Ni$_4$CuSn(100) slab (space group C2/m), thickness t = 11.5 Å
functional: MACE-MPA-0 (machine-learned potential)
surface energy: 2.15 J/m²

Hg$_2$Zn$_2$STe$_3$(010) slab (space group Cm), thickness t = 4.3 Å
functional: r2SCAN+D4
surface energy: 0.24 J/m²

TaNiP(100) slab (space group Pnma), thickness t = 9.1 Å
functional: r²SCAN
surface energy: 2.56 J/m²

TaNbIn (space group I4mm), (100) surface, 6.9 Å film
functional: N12
remark: doubtful: it includes the strain energy of another functional's geometry
surface energy: 2.35 J/m²

MgZnSe$_2$(010) slab (space group Pmc2$_1$), thickness t = 14.2 Å
functional: PBEsol+D3
remark: doubtful: it includes the strain energy of another functional's geometry
surface energy: 0.60 J/m²

MoRu6 (space group C2/m), (100) surface, 8.4 Å film
functional: r²SCAN
surface energy: 3.12 J/m²

IrGaGe2 (space group Cmcm), (110) surface, 10.7 Å film
functional: HSEsol
remark: doubtful: it includes the strain energy of another functional's geometry
surface energy: 1.45 J/m²

Y$_3$IrPd$_2$Al$_3$(10$\bar{1}$0) slab (space group P$\bar{6}$2m), thickness t = 6.0 Å
functional: PET-OMAD-S (machine-learned potential)
surface energy: 1.33 J/m²